{"formula": "InAu₂Sr₂", "sg": "C2/c, No. 15", "xc": "r2SCAN meta-GGA", "DOS at E_F with SOC [per eV per atom]": 0.60}
{"formula": "PdPtGe", "sg": "P-62m", "xc": "r2SCAN meta-GGA", "DOS at E_F with SOC [per eV per atom]": 0.19}
{"formula": "ScHfFeCu", "sg": "P4mm", "xc": "r2SCAN meta-GGA", "DOS at E_F with SOC [per eV per atom]": 0.70, "E_coh with spin-orbit coupling [eV per atom]": 4.77}
{"formula": "Bi₅In₇", "sg": "Cm, No. 8", "xc": "r²SCAN+rVV10", "DOS at E_F with SOC [per eV per atom]": 0.43}
{"formula": "Fe₄Hf₂ScGe₄", "sg": "Immm, No. 71", "xc": "r2SCAN meta-GGA", "DOS at E_F with SOC [per eV per atom]": 0.44}
{"formula": "Au₂Ca₂Ge", "sg": "C2/c, No. 15", "xc": "r2SCAN meta-GGA", "DOS at E_F with SOC [per eV per atom]": 0.28}
{"formula": "La3PtAl3Ge2", "sg": "P-62m", "xc": "r2SCAN meta-GGA", "DOS at E_F with SOC [per eV per atom]": 0.54}
{"formula": "Y4IrSeS2", "sg": "P2/m", "xc": "r2SCAN meta-GGA", "DOS at E_F with SOC [per eV per atom]": 0.57}
{"formula": "ZnRhHf₄", "sg": "P4/mmm, No. 123", "xc": "r2SCAN meta-GGA", "DOS at E_F with SOC [per eV per atom]": 0.55, "E_coh with spin-orbit coupling [eV per atom]": 5.57}
{"formula": "Al₂Pt₇Ba₃", "sg": "R-3m, No. 166", "xc": "r2SCAN meta-GGA", "DOS at E_F with SOC [per eV per atom]": 0.40}
{"formula": "InPt₁₂Mn₃", "sg": "P4/mmm, No. 123", "xc": "r2SCAN meta-GGA", "DOS at E_F with SOC [per eV per atom]": 0.76}
{"formula": "IrNi₁₅Ge₄", "sg": "P4/mmm, No. 123", "xc": "r2SCAN meta-GGA", "DOS at E_F with SOC [per eV per atom]": 0.76}
{"formula": "AuGeTe", "sg": "P3m1, No. 156", "xc": "r2SCAN meta-GGA", "DOS at E_F with SOC [per eV per atom]": 0.41}
{"formula": "Pt₂IrBa₈", "sg": "C2/m, No. 12", "xc": "r2SCAN meta-GGA", "DOS at E_F with SOC [per eV per atom]": 0.67}
{"formula": "La₅AsTe₄", "sg": "I4/mmm, No. 139", "xc": "r²SCAN+rVV10", "DOS at E_F with SOC [per eV per atom]": 0.57}
{"formula": "Al₂NiTa₃N", "sg": "Fd-3m, No. 227", "xc": "r2SCAN meta-GGA", "DOS at E_F with SOC [per eV per atom]": 0.40, "E_coh with spin-orbit coupling [eV per atom]": 6.37}
{"formula": "AuBa₂Se", "sg": "Cmcm, No. 63", "xc": "r²SCAN+rVV10", "DOS at E_F with SOC [per eV per atom]": 0.54}
{"formula": "ZrY₄Sb₅", "sg": "I4/m, No. 87", "xc": "r²SCAN+rVV10", "DOS at E_F with SOC [per eV per atom]": 0.26}
{"formula": "Sn₃InRh₄Ca₂", "sg": "P-4m2, No. 115", "xc": "r2SCAN meta-GGA", "DOS at E_F with SOC [per eV per atom]": 0.47}
{"formula": "Sn₆AuCu", "sg": "C2/m, No. 12", "xc": "r2SCAN meta-GGA", "DOS at E_F with SOC [per eV per atom]": 0.48}
{"formula": "Co₂FeTa₂Ti₅", "sg": "P4/mbm, No. 127", "xc": "r2SCAN meta-GGA", "DOS at E_F with SOC [per eV per atom]": 0.87, "E_coh with spin-orbit coupling [eV per atom]": 5.32}
{"formula": "CrW₂B₂", "sg": "P4/mbm, No. 127", "xc": "r2SCAN meta-GGA", "DOS at E_F with SOC [per eV per atom]": 0.48, "E_coh with spin-orbit coupling [eV per atom]": 6.57}
{"formula": "Pt₉FeCr₂", "sg": "P4/mmm, No. 123", "xc": "r2SCAN meta-GGA", "DOS at E_F with SOC [per eV per atom]": 1.02, "E_coh with spin-orbit coupling [eV per atom]": 5.13}
{"formula": "SnYbTeO₆", "sg": "P312, No. 149", "xc": "r2SCAN meta-GGA", "DOS at E_F with SOC [per eV per atom]": 0.55}